DFT results

Within r2SCAN, Ca₃Ta₂O₈ [I4₁/a] is found to have a volumetric mass density of 5.93 g/cm³, a decomposition energy (negative if stable) of 25 meV per atom and a cohesive energy of the solid of 6.76 eV atom⁻¹.

Within r2SCAN+rVV10, SrNbO₄ [P1̄] is found to have a volumetric mass density of 4.44 g/cm³, a decomposition energy (negative if stable) of 91 meV per atom and a cohesive energy of the solid of 6.22 eV atom⁻¹.

TiNbN₂ [P6₃/mmc] was studied in r2SCAN, where its volumetric mass density equals 6.94 g/cm³, its decomposition energy (negative if stable) equals 43 meV per atom, its cohesive energy of the solid equals 6.77 eV atom⁻¹ and its electronic density of states at the Fermi level N(EF) equals 0.60 per eV per atom.

Within r2SCAN, Ruddlesden–Popper KLaTiO₄ is found to have a volumetric mass density of 4.85 g/cm³, a decomposition energy (negative if stable) of -23 meV per atom and a cohesive energy of the solid of 6.24 eV atom⁻¹.